First-principles data

Calculations on AlCo<sub>2</sub>CuGaTi (Amm2) with r²SCAN yield a near-Fermi-level density of states (DOS, window half-width ≈ 0.4 eV) of 0.564 states/eV per atom and an E<sub>rel</sub> (reference: Pmm2 ordering, 50% unlike pairs) of 3.984 meV/atom.